crystal, symmetry, functional, theoretical energy gap [eV]
NbHfC2, P4/mmm, revPBE, 0.00